DFT results

Task: estimate the r2SCAN molecular dynamics result for one impact of a neutral 14.3 eV Xe atom on clean Pt(111) (incident at 45° from the normal, on a line that passes 1.61 Å from Pt at the top and 1.20 Å from Pt at the top, slab at 0 K, at the moment of the greatest force on the projectile) (remark: one trajectory, not a mean).
Answer: F_projectile 13.3 eV/Å, projectile distance to the closest platinum atom 2.18 angstrom, height of the topmost host atom minus that of the projectile -1.54 angstrom and projectile kinetic energy Ek 7.56 eV

Q: What does r2SCAN molecular dynamics give for one impact of a neutral 15 eV Ar atom on Si(100)-(2×1) with F-saturated dimers (1 F on each dimer Si) (incident along the normal, on a line that passes 1.31 Å from Si 2.5 Å below the top and 0.63 Å from Si 3.9 Å below the top, slab at 0 K, at the moment of the greatest force on the projectile) (remark: one trajectory, not a mean)?
A: The F_projectile is 10.4 eV/Å, the projectile distance to the closest silicon atom is 1.97 angstrom, the height of the topmost host atom minus that of the projectile is 1.14 angstrom and the projectile kinetic energy Ek is 5.29 eV.